Calculated properties

orthorhombic CrRh(100) surface (Cmmm), 5.7 Å film | mBEEF | electronic density of states near the Fermi level (within about 0.2 eV): 1.043 states/eV per atom
cubic CoRuTaZn (F-43m) | TASK | electronic density of states near the Fermi level (within about 0.2 eV): 0.125 states/eV per atom
ErS (Fm-3m) | DFT-PBEsol (remark: not the ground state; doubtful: the cells may be in different spin or electronic states, so their differences needn't come from the stated change) | electronic density of states near the Fermi level (within about 0.2 eV): 3.705 states/eV per atom
monoclinic Ge2NiPd2V(100) surface (P21/m), 6.2 Å film | DFT-PBEsol | electronic density of states near the Fermi level (within about 0.2 eV): 0.810 states/eV per atom
BaCaPt (P4/nmm), (100) surface, 4.7 Å film | optPBE-vdW (remark: doubtful) | electronic density of states near the Fermi level (within about 0.2 eV): 0.759 states/eV per atom
hexagonal C2GaMgV4 (P-6m2) | DFT-r2SCAN | electronic density of states near the Fermi level (within about 0.2 eV): 0.544 states/eV per atom
tetragonal CoFe6(110) surface (I4/mmm), 7.9 Å film | DFT-PBEsol | electronic density of states near the Fermi level (within about 0.2 eV): 1.032 states/eV per atom | spin polarisation in the vicinity of the Fermi level: -0.41 % | largest atomic spin magnetic moment: 2.734 μ_B
tetragonal AgPd2Sr2(100) surface (P4/mbm), 18.5 Å film | WC | electronic density of states near the Fermi level (within about 0.2 eV): 0.434 states/eV per atom
Ag2V3S6Se (P-62m), (10-10) surface, 4.7 Å film | DFT-PBEsol | electronic density of states near the Fermi level (within about 0.2 eV): 0.634 states/eV per atom
Au3InAl (P21/m), (010) surface, 6.4 Å film | DFT-PBEsol | electronic density of states near the Fermi level (within about 0.2 eV): 0.419 states/eV per atom
orthorhombic Sc3Si(110) surface (Pnma), 8.2 Å film | MGGAC | electronic density of states near the Fermi level (within about 0.2 eV): 0.970 states/eV per atom
tetragonal Nb6Ta(100) surface (I4/mmm), 8.2 Å film | DFT-r2SCAN | electronic density of states near the Fermi level (within about 0.2 eV): 0.895 states/eV per atom
LaAu2In2 (I4/mmm), (100) surface, 4.4 Å film | vdW-DF2 | electronic density of states near the Fermi level (within about 0.2 eV): 1.194 states/eV per atom
Mg3La (P63/mmc), (0001) surface, 7.9 Å film | sX-LDA (remark: doubtful) | electronic density of states near the Fermi level (within about 0.2 eV): 0.828 states/eV per atom
tetragonal FeRu2V5(100) surface (I4/mmm), 4.1 Å film | HISS | electronic density of states near the Fermi level (within about 0.2 eV): 0.530 states/eV per atom
FeGaV, (110)-cut slab, about 10 Å thick, with In for the outermost Ga | vdW-DF2 | electronic density of states near the Fermi level (within about 0.2 eV): 0.839 states/eV per atom | spin polarisation in the vicinity of the Fermi level: 0.71 % | largest atomic spin magnetic moment: 0.449 μ_B